Q: What does DFT (PBE) give for monoclinic PdNi3GeSi3 (Pm, no. 6) (uniaxial [010] strain of +2%)?
A: The longest center-to-vertex distance in the Si coordination polyhedron is 2.685 Å and the average transverse strain is -0.908 %.

Task: estimate the DFT-LDA result for rhombohedral Hg2STe (R3m, no. 160) (uniaxial [11-20] strain of -0.75%).
Answer: computed VBM–CBM gap 0.00 eV